{"formula": "Na2CsSbSe4", "sg": "I-42m", "case": "+1.6% [100] uniaxial strain, lateral dimensions fixed", "xc": "PBEsol+D3(BJ)", "hole mass (harmonic mean over directions) [m_e]": 1.693}
{"formula": "Bi2SnAgTe4", "sg": "P2/m", "case": "at 2 gigapascals", "xc": "r2SCAN-L", "calculated band gap [eV]": 0.00}
{"formula": "La2BiAsO4Te2", "sg": "Amm2", "xc": "GGA-PBEsol", "formation energy [eV/atom]": -1.89}
{"formula": "Al6Zn6ScY2", "sg": "Fmmm", "case": "uniaxially strained by -1.2% along [001]", "xc": "r²SCAN", "density of states within about 0.4 eV of the Fermi level [states/eV per atom]": 0.256, "energy relative to the unstrained cell [meV/atom]": 1.261, "uniaxial stress, positive in tension [GPa]": -1.940}